Simulation summary

Compound, Symmetry, System, Functional, Remark, Result
Ga2Os, Fddd, "neutral Ga_Os defect, Ga-rich environment, 36 atoms per supercell", LAK, doubtful: it includes the strain energy of another functional's geometry, ΔE_f 3.30 eV
RuLiO3, R-3c, "(11-20)-oriented surface, film 7.6 angstroms in thickness", HSE06 hybrid DFT, -, electron work function 5.72 eV